Calculated properties

BaCaGa4O8 (Imm2, No. 44) by an optimally tuned hybrid (PBE-based, with a spin-orbit correction) → theoretical optimally tuned hybrid-functional separation between the lowest direct gap and the fundamental gap 0.00 eV
O2Si (I-43m, No. 217) by an optimally tuned hybrid (PBE-based) → theoretical optimally tuned hybrid-functional separation between the lowest direct gap and the fundamental gap 0.20 eV, tuned SR EXX fraction 39.6 %, spread Ω of the Wannier function used in the optimal tuning 1.24 Å²
CsSrSb (P4/nmm) by an optimally tuned hybrid (PBE-based, with a spin-orbit correction) → theoretical optimally tuned hybrid-functional separation between the lowest direct gap and the fundamental gap 0.03 eV
pyrite-type PtP2 (Pa-3) by an optimally tuned hybrid (PBE-based, with a spin-orbit correction) → theoretical optimally tuned hybrid-functional separation between the lowest direct gap and the fundamental gap 0.46 eV
B2MgO6Sn (R-3, No. 148) by an optimally tuned hybrid (PBE-based, with a spin-orbit correction) → theoretical optimally tuned hybrid-functional separation between the lowest direct gap and the fundamental gap 0.08 eV
CuLiTe (P4/nmm, No. 129) by an optimally tuned hybrid (PBE-based, with a spin-orbit correction) → theoretical optimally tuned hybrid-functional separation between the lowest direct gap and the fundamental gap 0.29 eV
BaO2Pd (Pnma, No. 62) by an optimally tuned hybrid (PBE-based, with a spin-orbit correction) → theoretical optimally tuned hybrid-functional separation between the lowest direct gap and the fundamental gap 0.13 eV
CKN (P1, No. 1) by an optimally tuned hybrid (PBE-based) → theoretical optimally tuned hybrid-functional separation between the lowest direct gap and the fundamental gap 0.08 eV, tuned SR EXX fraction 38.3 %, spread Ω of the Wannier function used in the optimal tuning 4.41 Å²